Simulation summary

Mo(110) (clean surface), C atom (bonded to 2 H, C and Ga, and to Mo of the surface; one of 2 alike) of intact adsorbed GaEt3, coverage 0.89 per nm²; PBEsol ΔSCF on r2SCAN+rVV10 geometries (remark: its lab check passed, but had no case like this; at best metastable, as a reacted form is lower); BE(C 1s) relative to the Fermi edge with single-line experimental calibration 283.84 eV
hydroxylated (001) surface of monoclinic HfO2 with 7.6 bridging OH groups per nm², C atom (in C6H17HfN2O; bonded to 3 H and N; one of 2 alike) of the adsorbed product of the step O-Hf(NEtMe)3* + H2O → O-Hf(NEtMe)2(OH)* + HNEtMe (earlier: Hf(NEtMe)4 binds at O-H and loses NEtMe as HNEtMe), coverage 0.95 per nm²; r2SCAN ΔSCF on r2SCAN+rVV10 geometries (remark: its lab check passed, but had no case like this; the product may have lower forms); C 1s BE (vs. E_vac of the adsorbate-free surface, one-point calibration to experiment) 290.28 eV